- β-Ga2O3 (C2/m), Be on Ga's site next to Ca on Ga's site, in its lowest form at each charge: DD-r²SCAN (remark: the pair may not be bound; not checked against measurements) algebraically smallest eigenvalue of P_ij, the elastic dipole tensor, in the -2 charge state with E_F at the valence-band edge (positive if the crystal expands) 3.7 eV, intermediate principal value of the elastic dipole tensor (positive = expansive) for charge state -2, Fermi level at the VBM 8.1 eV, largest eigenvalue of the defect force-dipole tensor at charge -2, with the Fermi level at the valence band edge (positive when the defect expands the lattice) 9.6 eV
- alpha-Al2O3 (R-3c), C-Y pair (C_Al–Y_Al), most favourable atomic arrangement for each defect charge: HSE (remark: not checked against measurements) algebraically smallest eigenvalue of P_ij, the elastic dipole tensor, in the -1 charge state with E_F at the valence-band edge (positive if the crystal expands) 19.6 eV, intermediate principal value of the elastic dipole tensor (positive = expansive) for charge state -1, Fermi level at the VBM 23.9 eV, largest eigenvalue of the defect force-dipole tensor at charge -1, with the Fermi level at the valence band edge (positive when the defect expands the lattice) 30.6 eV
- w-AlN, Ge-Zn pair (Ge_Al–Zn_Al), most favourable atomic arrangement for each defect charge: DD-r²SCAN (remark: not checked against measurements) algebraically smallest eigenvalue of P_ij, the elastic dipole tensor, in the +1 charge state with E_F at the valence-band edge (positive if the crystal expands) 4.0 eV, intermediate principal value of the elastic dipole tensor (positive = expansive) for charge state +1, Fermi level at the VBM 4.4 eV, largest eigenvalue of the defect force-dipole tensor at charge +1, with the Fermi level at the valence band edge (positive when the defect expands the lattice) 9.9 eV
- rhombohedral perovskite LaAlO3, Ca-F pair (Ca_La–F_O), most favourable atomic arrangement for each defect charge: HSE (remark: rough, as the host's stress is far from linear; the supercell may bias an open shell's anisotropy; depends on the cell's size; not checked against measurements) algebraically smallest eigenvalue of P_ij, the elastic dipole tensor, in the +1 charge state with E_F at the valence-band edge (positive if the crystal expands) -14.7 eV, intermediate principal value of the elastic dipole tensor (positive = expansive) for charge state +1, Fermi level at the VBM -3.8 eV, largest eigenvalue of the defect force-dipole tensor at charge +1, with the Fermi level at the valence band edge (positive when the defect expands the lattice) 16.3 eV
- wurtzite GaN (P63mc), Zn on Ga's site next to Zn on Ga's site, in its lowest form at each charge: HSE (remark: the pair may not be bound; not checked against measurements) algebraically smallest eigenvalue of P_ij, the elastic dipole tensor, in the -2 charge state with E_F at the valence-band edge (positive if the crystal expands) 4.2 eV, intermediate principal value of the elastic dipole tensor (positive = expansive) for charge state -2, Fermi level at the VBM 4.4 eV, largest eigenvalue of the defect force-dipole tensor at charge -2, with the Fermi level at the valence band edge (positive when the defect expands the lattice) 8.6 eV
- monoclinic ZrO2, Al-C pair (Al_Zr–C_O), most favourable atomic arrangement for each defect charge: HSE (remark: not checked against measurements) algebraically smallest eigenvalue of P_ij, the elastic dipole tensor, in the +3 charge state with E_F at the valence-band edge (positive if the crystal expands) 0.6 eV, intermediate principal value of the elastic dipole tensor (positive = expansive) for charge state +3, Fermi level at the VBM 6.5 eV, largest eigenvalue of the defect force-dipole tensor at charge +3, with the Fermi level at the valence band edge (positive when the defect expands the lattice) 12.6 eV
- C-type Sc2O3, Sn at an interstitial site (Sn_i), in the lowest-energy configuration along its migration path: r²SCAN (remark: a rival form or path lies close; not checked against measurements) algebraically smallest eigenvalue of P_ij, the elastic dipole tensor, in the +4 charge state with E_F at the valence-band edge (positive if the crystal expands) 15.7 eV, intermediate principal value of the elastic dipole tensor (positive = expansive) for charge state +4, Fermi level at the VBM 17.3 eV, largest eigenvalue of the defect force-dipole tensor at charge +4, with the Fermi level at the valence band edge (positive when the defect expands the lattice) 21.2 eV
- monoclinic HfO2, W at an interstitial site (W_i), most favourable atomic arrangement for each defect charge: HSE (remark: the spin is unsure; not checked against measurements) lowest eigenvalue of the elastic dipole tensor in charge state 0 (positive for lattice expansion) 5.6 eV, intermediate principal elastic dipole component, charge 0 (sign convention: positive = expansive) 14.7 eV, maximum eigenvalue of the elastic dipole tensor P_ij for q = 0 (positive = expansive) 24.2 eV
- alpha-Co, Pd-vacancy complex (Pd_Co–V_Co), in the lowest-energy configuration along its migration path: RPBE (remark: a rival form or path lies close; this method missed its lab check) lowest eigenvalue of the elastic dipole tensor (positive for lattice expansion) 0.7 eV, P_2, elastic dipole tensor eigenvalue with P_1 ≤ P_2 ≤ P_3 (positive for expansion) 2.3 eV, maximum eigenvalue of the elastic dipole tensor P_ij (positive = expansive) 4.6 eV
- 4H-SiC (P63mc), Mg-P pair (Mg_Si–P_Si), most favourable atomic arrangement for each defect charge: DD-r²SCAN (remark: not checked against measurements) algebraically smallest eigenvalue of P_ij, the elastic dipole tensor, in the +1 charge state with E_F at the valence-band edge (positive if the crystal expands) 3.0 eV, intermediate principal value of the elastic dipole tensor (positive = expansive) for charge state +1, Fermi level at the VBM 6.3 eV, largest eigenvalue of the defect force-dipole tensor at charge +1, with the Fermi level at the valence band edge (positive when the defect expands the lattice) 11.4 eV
- Si-I, Al-S pair (Al_Si–S_Si), most favourable atomic arrangement for each defect charge: r²SCAN algebraically smallest eigenvalue of P_ij, the elastic dipole tensor, in the +1 charge state with E_F at the valence-band edge (positive if the crystal expands) 1.7 eV, intermediate principal value of the elastic dipole tensor (positive = expansive) for charge state +1, Fermi level at the VBM 2.6 eV, largest eigenvalue of the defect force-dipole tensor at charge +1, with the Fermi level at the valence band edge (positive when the defect expands the lattice) 2.6 eV
- wurtzite ZnO (P63mc), Li-Li pair (Li_Zn–Li_Zn), most favourable atomic arrangement for each defect charge: r²SCAN (remark: not checked against measurements) lowest eigenvalue of the elastic dipole tensor in charge state 0 (positive for lattice expansion) -1.5 eV, intermediate principal elastic dipole component, charge 0 (sign convention: positive = expansive) 1.8 eV, maximum eigenvalue of the elastic dipole tensor P_ij for q = 0 (positive = expansive) 5.0 eV